First-principles data

HSE06 on r²SCAN geometries run on a-InGaZnO₄ (low density, 5.53 g/cc), Ga atom (with a share of the trapped electrons; neighbours O at 1.86, 1.91 and 1.91 Å; nearest metal Zn at 2.49 Å; 1.87 Å from the defect) at an O vacancy (charge 0; the missing O was bonded to 1 Ga and 2 Zn; nearest metals Zn at 1.7 Å, Ga at 1.9 Å, Zn at 2.5 Å, Zn at 3.3 Å and Ga at 3.8 Å) (remark: such values missed their lab check; a learned potential made the glass; it may ionize in a larger cell) finished: C_Q(⁷¹Ga) = -16.4 MHz, electric-field-gradient (EFG) asymmetry η = 0.35